Simulation summary

crystal, space group, case, theory, result
Y₃AuAl₃Ge₂, "P-62m, No. 189", -, r2SCAN, a-axis length 7.040 Å; c-axis length 4.252 Å; density 6.277 g cm⁻³; mean NN distance 2.784 Å; minimum interatomic distance 2.695 Å
Sr₆TaO₈, "Fm-3m, No. 225", "Sr-site Ca (Ca_{Sr}), 1 in 12", r2SCAN, DOS within ~0.4 eV of EF 0.279 states/eV per atom
HgTeSe₂, "C2/m, No. 12", "2D form, 1 layer", HSEsol, valence band maximum below the vacuum level 5.95 eV
Pt3Sn4, C2/m, "(001) surface, 10.8 Å film", r2SCAN, DOS within ~0.2 eV of EF 0.473 states/eV per atom